compound	space group	system	theory	remark	result
layered hexagonal MgMoN2	-	vacant Mo site	hybrid DFT (HSE06)	further charges may be stable	ε(2-/-) − E_v 0.35 eV; E_c − ε(2-/-) 0.89 eV; ε(3-/2-) − E_v 0.88 eV; E_c − ε(3-/2-) 0.36 eV
AgMnS2	C2/m	(10-1) surface, ending in S over AgMn	DFT (r2SCAN)	-	half the trace of the surface stress tensor (tensile positive) 1.3 N/m
AgMg2InTe4	I-42m	(001) facet, terminated by a half layer of Mg, with 2 Te beneath	r²SCAN+rVV10	-	filled surface-state level above E_v 0.40 eV; half the trace of the surface stress tensor (tensile positive) 0.0 N/m
AgAuTeSe3	P21/m	vacant Ag site, in the growth that favours it most	r²SCAN+rVV10 with HSE06 band edges	-	midgap formation energy 0.57 eV